First-principles data

We ran rev-vdW-DF2 on atomic hydrogen adsorbed on rhodium (111) with oxygen preadsorbed at 9.9 atoms/nm² (1.01 nm² cell) (remark: the search may have missed a lower arrangement of the layer) and found that its shortest bond from adsorbate H to surface Rh is 1.81 Å.
We ran rev-vdW-DF2 on Al(CH3)3F on the mixed aluminum/rhodium-terminated RhAl (110) surface (remark: some starts fell apart, so it may be short-lived) and found that its shortest bond from adsorbate H to surface Rh is 1.95 Å, its shortest bond from adsorbate F to surface Al is 1.83 Å, its longest Al-C bond length within the adsorbate is 2.00 Å, its C-H bond length within the adsorbate is 1.15 Å and its Al-F bond length within the adsorbate is 1.87 Å.